Computed values

- LiTlHPO₃ [C2]: r2SCAN+rVV10 vibrational free energy (50 K) 101 meV/atom, vibrational free energy (100 K) 98 meV/atom, vibrational free energy (200 K) 85 meV/atom, vibrational free energy (298 K) 65 meV/atom, vibrational free energy (600 K) -25 meV/atom, vibrational free energy (1000 K) -193 meV/atom
- Ba2CoO4 [Pnma]: r2SCAN+U and PBEsol+U static dielectric constant 19.3
- Ti₂PbC MAX phase: DFT (r2SCAN) rms displacement along one axis at 298 K (Ti) 0.063 Å, rms displacement along one axis at 298 K (Pb) 0.073 Å, rms displacement along one axis at 298 K (C) 0.068 Å
- SmBi₂O₄Br [P4/mmm], at 300 K: DFT (r2SCAN) median speed (heat carriers along the worst direction) 1.6 km/s, median lifetime (heat carriers along the worst direction) 57 ps